Computed values

Calculations on Pb4AtI7 (space group #8) with r²SCAN+rVV10 yield a formation energy from the elements of -0.99 eV atom⁻¹. With HSE06, we obtain for Cu5NiRu2(11-20) surface (space group #156) (5.1 Å slab) (remark: doubtful: it includes the strain energy of another functional's geometry) a γ_surf of 1.99 J m⁻². With r²SCAN+SOC, we obtain for Ga substituting for In in BaAu2InBi (space group I-4m2) (1 in 5) a substitutional energy of 0.27 eV. Calculations on the (010) surface of Ga5P3Sb2 (space group Imm2) (10.1 Å film) with GGA-PBEsol yield a VBM depth below vacuum of 4.64 eV. Calculations on substitutional lead on the boron site (Pb_B) in AlCu2BSe4 (space group #82) (on 1 of 4 sublattice sites) with HSE06 (remark: doubtful: it includes the strain energy of another functional's geometry) yield a substitutional energy of 1.11 eV. With optB86b-vdW, we obtain for substitutional antimony on the arsenic site (Sb_As) (site 1 of 3) in Al6PAs5 (space group #21) (on 1 of 10 sublattice sites) (remark: doubtful: it includes the strain energy of another functional's geometry) a substitutional energy of 0.91 eV. With PET-OMAD-S (machine-learned potential), we obtain for La2PSe (space group C2/c) a Θ_D (elastic) of 223.2 K. With r²SCAN, we obtain for substitutional iron on the rhodium site (Fe_Rh) (14-fold site) in Pt3RhSc3 (space group #148) (on 1 of 4 sublattice sites) a N(E) within ~0.4 eV of E_F of 0.546 states/eV per atom, a near-E_F spin polarization of -4.55 %, a net spin magnetic moment per cell of 3.616 μB and a maximum atom-resolved spin moment of 3.430 μB. Calculations on CdTlSbBr6(11-20) surface (space group #149) (7.1 Å slab) with r²SCAN+rVV10 yield a VBM depth below vacuum of 6.98 eV. With r²SCAN, we obtain for Sr7Ba2 (space group #164) a formation energy from the elements of 0.01 eV atom⁻¹. Calculations on substitutional yttrium on the magnesium site (Y_Mg) in α-magnesium sesquicarbide (on 1 of 16 sublattice sites) with r²SCAN yield an a-axis lattice constant of 5.281 Å, a unit-cell parameter b of 6.438 Å, a cell length c of 3.737 Å, an average nearest-neighbor distance at the 5-coordinate dopant site of 2.421 Å and a change in cell volume per atom of 1.851 %. Calculations on substitutional nickel on the gallium site (Ni_Ga) in D03 GaFe3 (space group #225) (dopant: Ni, 12.5%) with GGA-PBEsol yield a N(E) within ~0.4 eV of E_F of 1.029 states/eV per atom, a near-E_F spin polarization of -29.98 %, a net spin magnetic moment per cell of 49.7 μB and a maximum atom-resolved spin moment of 2.398 μB.